Relaxed structures from a DFT study of interstitial H next to interstitial O in HfO2 (Pca21)

They can include metastable forms, forms that only their symmetry keeps from distorting, and reference structures, such as a clean host or a free molecule. Many lattices were held, and may come from another functional. Learned potentials proposed many of the starting structures, and made any amorphous part.

A supercell with the defect (1 H, 32 Hf and 65 O atoms, charge -3), relaxed in r2SCAN:
98
Lattice="10.4922 0 0 0 5.0301 10.1176 5.2461 -10.0602 0" pbc="T T T"
Hf 10.638 -8.888 0.029
Hf 7.982 -6.233 0.029
Hf 5.412 -3.863 0.017
Hf 8.04 -1.161 0.037
O 11.846 -5.206 1.219
O 3.966 -4.792 1.238
O 1.385 -0.189 1.244
O 6.611 -5.244 1.268
O 9.234 -4.811 1.296
O 6.608 -0.195 1.283
O 3.997 0.195 1.272
O 9.231 0.28 1.326
O 5.968 -7.87 1.752
O 11.174 -7.882 1.803
O 8.562 -7.203 1.837
O 13.761 -7.156 1.758
O 3.279 -2.141 1.824
O 5.849 -2.913 1.925
O 11.17 -2.907 1.917
O 8.472 -2.087 1.999
Hf 5.064 -6.178 2.43
Hf 10.296 -6.196 2.535
Hf 12.916 -3.856 2.519
Hf 7.658 -3.845 2.543
Hf 10.282 -1.168 2.509
Hf 2.404 1.154 2.55
Hf 7.691 1.186 2.532
Hf 5.049 -1.172 2.565
O 6.434 -5.229 3.771
O 11.701 -5.214 3.758
O 9.05 -4.858 3.813
O 3.847 -4.813 3.782
O 1.167 -0.189 3.787
O 6.437 -0.177 3.807
O 3.816 0.186 3.805
O 9.031 0.202 3.852
O 15.054 -7.216 4.067
O 7.157 -7.899 4.299
O 12.357 -7.84 4.258
O 9.8 -7.207 4.358
O 7.158 -2.866 4.379
O 12.442 -2.879 4.367
O 4.548 -2.155 4.386
O 9.811 -2.181 4.359
Hf 13.371 -6.231 4.99
Hf 10.672 -3.869 5.043
Hf 8.02 -6.245 5.084
Hf 5.429 -3.885 5.087
Hf 2.777 -1.17 5.075
Hf 8.06 -1.183 5.103
Hf 5.471 1.178 5.098
Hf 10.558 1.289 5.147
O 6.766 -5.108 6.243
O 8.931 2.376 6.208
O 11.956 -5.267 6.282
O 14.567 -4.983 6.346
O 9.352 -4.864 6.333
O 6.721 -0.154 6.336
O 11.94 -0.152 6.327
O 4.064 0.186 6.324
O 9.394 0.023 6.381
O 0.943 2.374 6.696
O 5.938 -2.85 6.893
O 11.232 -2.899 6.851
O 3.334 -2.197 6.889
O 8.595 -2.236 6.878
O 6.056 2.172 6.923
O 3.445 2.842 6.878
Hf 10.388 -6.191 7.583
Hf 7.704 -3.893 7.575
Hf 12.988 -3.932 7.589
Hf 10.36 -1.253 7.634
Hf 5.117 -1.145 7.595
Hf 2.461 1.188 7.564
Hf 7.88 1.337 7.71
Hf 10.166 3.638 7.804
O 8.186 3.353 8.146
H 10.003 1.787 8.261
O 6.464 -5.26 8.804
O 6.463 -0.168 8.849
O 11.705 -0.166 8.827
O 3.841 0.223 8.829
O 11.656 -5.133 8.873
O 9.072 -4.855 8.854
O 14.396 -4.648 8.924
O 9.036 0.054 8.927
O 7.155 -2.883 9.38
O 12.384 -2.822 9.367
O 9.76 -2.207 9.43
O 4.581 -2.083 9.449
O 1.912 2.174 9.387
O 4.591 2.884 9.428
O 7.256 1.986 9.805
O 9.976 3.161 9.987
Hf 5.419 -3.866 10.095
Hf 13.265 -1.154 10.074
Hf 10.607 1.206 10.116
Hf 2.778 3.87 10.104

A supercell with the defect (1 H, 32 Hf and 65 O atoms, charge -3), relaxed in HSE06:
98
Lattice="10.4922 0 0 0 5.0301 10.1176 5.2461 -10.0602 0" pbc="T T T"
Hf 10.639 -8.885 0.036
Hf 7.98 -6.235 0.036
Hf 5.409 -3.86 0.025
Hf 10.61 -3.824 0.004
Hf 8.044 -1.169 0.038
O 11.858 -5.195 1.222
O 3.976 -4.805 1.245
O 1.394 -0.18 1.245
O 6.618 -5.237 1.274
O 9.243 -4.821 1.298
O 6.621 -0.183 1.283
O 4.007 0.184 1.273
O 9.241 0.268 1.335
O 5.972 -7.861 1.743
O 13.771 -7.17 1.747
O 11.183 -7.87 1.791
O 8.568 -7.213 1.826
O 3.287 -2.153 1.809
O 5.858 -2.901 1.912
O 11.18 -2.896 1.902
O 8.481 -2.103 1.984
Hf 5.065 -6.182 2.441
Hf 10.295 -6.2 2.542
Hf 12.915 -3.852 2.526
Hf 10.279 -1.173 2.52
Hf 7.693 1.186 2.536
Hf 7.655 -3.842 2.553
Hf 5.047 -1.174 2.571
Hf 2.399 1.158 2.557
O 6.417 -5.214 3.773
O 11.685 -5.199 3.759
O 9.037 -4.87 3.815
O 3.831 -4.826 3.791
O 1.149 -0.173 3.789
O 6.419 -0.163 3.807
O 3.796 0.171 3.804
O 9.014 0.189 3.854
O 15.044 -7.227 4.066
O 7.15 -7.882 4.289
O 12.354 -7.83 4.25
O 9.795 -7.218 4.345
O 9.802 -2.193 4.348
O 7.149 -2.853 4.367
O 12.432 -2.864 4.354
O 4.539 -2.166 4.372
Hf 13.373 -6.239 5.006
Hf 8.025 -6.247 5.091
Hf 5.431 -3.881 5.095
Hf 10.674 -3.864 5.051
Hf 2.78 -1.175 5.083
Hf 8.062 -1.185 5.114
Hf 5.477 1.184 5.106
Hf 10.559 1.292 5.155
O 6.792 -5.084 6.233
O 8.931 2.367 6.212
O 11.971 -5.249 6.284
O 9.37 -4.874 6.336
O 6.737 -0.14 6.338
O 11.961 -0.136 6.329
O 4.083 0.176 6.326
O 14.585 -4.994 6.354
O 9.414 0.007 6.374
O 0.944 2.383 6.693
O 11.241 -2.884 6.841
O 5.948 -2.836 6.882
O 3.343 -2.208 6.876
O 8.604 -2.246 6.869
O 6.067 2.189 6.91
O 3.453 2.831 6.863
Hf 10.387 -6.193 7.589
Hf 7.704 -3.886 7.584
Hf 12.989 -3.926 7.598
Hf 10.36 -1.255 7.643
Hf 5.117 -1.149 7.605
Hf 2.462 1.195 7.572
Hf 7.875 1.343 7.72
Hf 10.163 3.63 7.816
O 8.189 3.352 8.148
H 10.001 1.771 8.255
O 6.452 -5.248 8.804
O 11.695 -0.16 8.831
O 3.826 0.213 8.833
O 11.646 -5.125 8.87
O 9.06 -4.866 8.856
O 14.386 -4.652 8.935
O 6.447 -0.161 8.854
O 9.024 0.047 8.926
O 7.142 -2.872 9.373
O 12.375 -2.811 9.354
O 9.749 -2.22 9.419
O 4.569 -2.092 9.436
O 1.903 2.185 9.374
O 4.582 2.873 9.413
O 7.241 1.992 9.786
O 9.97 3.152 9.974
Hf 5.413 -3.865 10.101
Hf 13.264 -1.159 10.083
Hf 2.775 3.868 10.11

A supercell with the defect (1 H, 32 Hf and 65 O atoms, charge -3), relaxed in PBEsol:
98
Lattice="10.4922 0 0 0 5.0301 10.1176 5.2461 -10.0602 0" pbc="T T T"
Hf 10.638 -8.888 0.028
Hf 7.982 -6.237 0.03
Hf 5.416 -3.865 0.012
Hf 8.043 -1.156 0.037
O 11.845 -5.208 1.222
O 3.966 -4.789 1.238
O 1.385 -0.192 1.25
O 6.613 -5.243 1.272
O 9.234 -4.811 1.302
O 6.608 -0.194 1.29
O 3.996 0.195 1.277
O 9.232 0.281 1.329
O 5.971 -7.87 1.751
O 11.177 -7.882 1.803
O 8.563 -7.203 1.839
O 13.763 -7.154 1.758
O 3.281 -2.139 1.823
O 5.852 -2.913 1.919
O 11.168 -2.906 1.912
O 8.476 -2.087 1.995
Hf 5.063 -6.175 2.425
Hf 10.297 -6.195 2.534
Hf 12.914 -3.855 2.514
Hf 7.659 -3.845 2.539
Hf 10.282 -1.165 2.511
Hf 7.69 1.186 2.532
Hf 5.048 -1.171 2.563
Hf 2.404 1.152 2.55
O 6.439 -5.231 3.773
O 11.706 -5.216 3.761
O 9.054 -4.854 3.817
O 3.853 -4.809 3.78
O 1.17 -0.19 3.794
O 6.441 -0.18 3.813
O 3.82 0.189 3.811
O 9.034 0.204 3.856
O 15.055 -7.212 4.067
O 7.156 -7.901 4.304
O 12.36 -7.843 4.262
O 9.802 -7.203 4.356
O 7.159 -2.868 4.377
O 12.441 -2.881 4.363
O 4.548 -2.154 4.384
O 9.811 -2.177 4.359
Hf 13.373 -6.225 4.986
Hf 10.673 -3.87 5.04
Hf 8.024 -6.242 5.079
Hf 5.431 -3.886 5.083
Hf 2.778 -1.171 5.073
Hf 8.058 -1.18 5.102
Hf 5.472 1.177 5.099
Hf 10.559 1.292 5.149
O 6.756 -5.119 6.248
O 8.94 2.389 6.21
O 11.949 -5.269 6.283
O 14.56 -4.975 6.346
O 9.346 -4.861 6.337
O 6.716 -0.158 6.342
O 11.933 -0.16 6.332
O 4.058 0.187 6.328
O 9.383 0.036 6.391
O 0.939 2.362 6.708
O 11.231 -2.903 6.85
O 5.941 -2.854 6.889
O 3.334 -2.197 6.888
O 8.597 -2.233 6.875
O 6.057 2.169 6.921
O 3.443 2.842 6.874
Hf 10.387 -6.193 7.581
Hf 7.704 -3.897 7.57
Hf 12.985 -3.936 7.585
Hf 10.359 -1.252 7.631
Hf 5.118 -1.146 7.592
Hf 2.459 1.184 7.563
Hf 7.888 1.338 7.712
Hf 10.155 3.64 7.799
O 8.174 3.361 8.141
H 9.974 1.777 8.247
O 6.465 -5.261 8.809
O 11.707 -0.166 8.83
O 3.846 0.221 8.833
O 11.655 -5.136 8.878
O 9.073 -4.854 8.858
O 14.395 -4.651 8.926
O 6.469 -0.173 8.854
O 9.043 0.053 8.937
O 7.157 -2.887 9.376
O 12.384 -2.825 9.365
O 9.76 -2.206 9.428
O 4.582 -2.085 9.447
O 1.912 2.169 9.387
O 4.589 2.884 9.425
O 7.262 1.986 9.799
O 9.977 3.158 9.974
Hf 5.424 -3.87 10.093
Hf 13.268 -1.155 10.07
Hf 10.607 1.203 10.114
Hf 2.778 3.869 10.101

A supercell with the defect (1 H, 32 Hf and 65 O atoms, charge -3), relaxed in RPBE:
98
Lattice="10.4922 0 0 0 5.0301 10.1176 5.2461 -10.0602 0" pbc="T T T"
Hf 10.637 -8.888 0.02
Hf 7.985 -6.234 0.019
Hf 5.419 -3.866 0.003
Hf 8.038 -1.154 0.035
O 11.83 -5.221 1.211
O 3.952 -4.772 1.224
O 1.377 -0.201 1.244
O 6.603 -5.257 1.259
O 9.223 -4.799 1.292
O 6.592 -0.21 1.282
O 3.984 0.208 1.269
O 9.219 0.298 1.313
O 5.96 -7.886 1.767
O 11.161 -7.9 1.823
O 13.744 -7.136 1.774
O 3.264 -2.12 1.849
O 8.551 -7.188 1.853
O 5.832 -2.934 1.947
O 11.148 -2.926 1.942
O 8.457 -2.061 2.03
Hf 5.06 -6.174 2.413
Hf 10.298 -6.192 2.525
Hf 12.915 -3.857 2.506
Hf 7.661 -3.845 2.527
Hf 10.285 -1.161 2.502
Hf 2.409 1.151 2.542
Hf 7.688 1.185 2.526
Hf 5.051 -1.17 2.558
O 6.459 -5.249 3.765
O 11.724 -5.234 3.753
O 3.869 -4.793 3.767
O 9.069 -4.84 3.805
O 1.192 -0.211 3.785
O 6.461 -0.197 3.805
O 3.843 0.207 3.804
O 9.055 0.218 3.846
O 15.069 -7.201 4.069
O 12.365 -7.856 4.272
O 1.925 2.139 4.318
O 9.811 -7.187 4.377
O 7.175 -2.892 4.401
O 12.461 -2.903 4.389
O 9.83 -2.16 4.382
O 4.564 -2.135 4.409
Hf 13.372 -6.22 4.97
Hf 10.671 -3.875 5.031
Hf 8.017 -6.239 5.073
Hf 5.429 -3.889 5.073
Hf 2.776 -1.167 5.064
Hf 8.058 -1.182 5.09
Hf 5.468 1.173 5.09
Hf 10.56 1.286 5.138
O 8.942 2.395 6.204
O 11.934 -5.289 6.275
O 6.719 -5.151 6.257
O 14.541 -4.962 6.333
O 9.324 -4.849 6.324
O 6.698 -0.177 6.331
O 11.911 -0.176 6.322
O 4.038 0.202 6.319
O 9.363 0.045 6.387
O 0.942 2.358 6.706
O 5.92 -2.874 6.909
O 11.214 -2.923 6.866
O 3.317 -2.175 6.912
O 8.578 -2.22 6.894
O 6.042 2.146 6.945
O 3.432 2.858 6.9
Hf 10.388 -6.192 7.574
Hf 7.698 -3.905 7.559
Hf 12.984 -3.935 7.576
Hf 10.357 -1.252 7.619
Hf 5.118 -1.142 7.582
Hf 2.457 1.18 7.556
Hf 7.891 1.333 7.701
Hf 10.164 3.648 7.785
O 8.17 3.357 8.139
H 9.994 1.796 8.256
O 6.481 -5.279 8.803
O 9.086 -4.841 8.848
O 6.487 -0.176 8.838
O 11.717 -0.176 8.819
O 3.863 0.237 8.822
O 11.664 -5.141 8.874
O 14.411 -4.64 8.904
O 9.057 0.062 8.926
O 7.176 -2.903 9.389
O 12.4 -2.839 9.386
O 9.778 -2.187 9.447
O 1.93 2.151 9.413
O 4.602 -2.066 9.471
O 4.612 2.903 9.453
O 7.288 1.97 9.84
O 9.988 3.174 9.998
Hf 5.427 -3.868 10.088
Hf 13.267 -1.15 10.061
Hf 10.601 1.208 10.105
Hf 2.781 3.871 10.095
